r²SCAN run on LaPt2Ge2 (P4/nmm, no. 129), (1 1 3) facet finished: surface formation energy = 1.1 J/m2
GGA-PBE run on CeB2 (P6/mmm, no. 191), (10-10) facet finished: surface formation energy = 1.9 J/m2
r2SCAN+rVV10 run on BaAuGe3 (I4mm, no. 107), (1 0 0) facet finished: surface formation energy = 0.9 J/m2
r²SCAN run on C54 titanium digermanide (Fddd, no. 70), (0 0 1) facet finished: surface formation energy = 1.6 J/m2
r2SCAN+rVV10 run on LaAgSi (I4_1md, no. 109), (1 0 1) facet finished: surface formation energy = 1.4 J/m2
r2SCAN+rVV10 run on ThCr2Si2-type BaNi2As2, (0 0 1) facet, spin-unpolarized finished: surface formation energy = 0.9 J/m2
r2SCAN+rVV10 run on Ba2CuO2Br (R-3m, no. 166), (10-17) facet finished: surface formation energy = 0.6 J/m2
r2SCAN+rVV10 run on Y2IrAu2 (I4/mmm, no. 139), (1 0 3) facet finished: surface formation energy = 1.6 J/m2
r2SCAN+rVV10 run on MgHf2 (P-3m1), (0001) surface finished: surface formation energy = 1.1 J/m2
r2SCAN+rVV10 run on Lu2NI2F (P-4m2, no. 115), (0 0 1) facet finished: surface formation energy = 0.1 J/m2
r²SCAN run on CaThGe3 (Pmma), (100) surface, another cut finished: surface formation energy = 0.9 J/m2
r²SCAN run on half-Heusler YPdBi (F-43m), (100) surface finished: surface formation energy = 1.0 J/m2
r2SCAN+rVV10 run on niobium iron antimonide (NbFeSb) (F-43m, no. 216), (1 0 0) facet, spin-unpolarized finished: surface formation energy = 2.7 J/m2
r2SCAN+rVV10 run on CaLaTeI3 (P2_1/m, no. 11), (0 0 1) facet finished: surface formation energy = 0.1 J/m2
r2SCAN+rVV10 run on orthorhombic Ca2Si (Pnma), (102) surface finished: surface formation energy = 0.9 J/m2
r²SCAN run on CsAu2Sn2 (P-3m1), (0001) surface, another cut finished: surface formation energy = 0.5 J/m2